amorphous indium zinc oxide with an atomic In:Zn ratio of 2:1, In atom (bonded to 4 O; 3.04 Å from the defect) at an O vacancy (charge +2; the missing O was bonded to 3 In and 1 Zn; nearest metals In at 2.3 Å, Zn at 2.4 Å, In at 2.7 Å, In at 2.8 Å and In at 3.0 Å)
functional: LAK on r2SCAN geometries
remark: such values missed their lab check, which had only other elements; a learned potential made the glass; includes a lasting rearrangement of the glass
¹¹⁵In NMR quadrupolar coupling parameter C_Q: -283 MHz

amorphous indium gallium oxide with an atomic In:Ga ratio of 2:1, In atom (bonded to 5 O; to 6 O without the defect; 2.31 Å from the defect) at an O vacancy (charge +2; the missing O was bonded to 2 In and 1 Ga; nearest metals Ga at 2.0 Å, In at 2.3 Å, In at 2.5 Å, Ga at 2.7 Å and In at 3.0 Å)
functional: DFT (r2SCAN)
remark: such values missed their lab check, which had only other elements; a learned potential made the glass; the sign means little, as η is near 1
¹¹⁵In NMR quadrupolar coupling parameter C_Q: 196 MHz
electric-field-gradient (EFG) asymmetry η: 0.94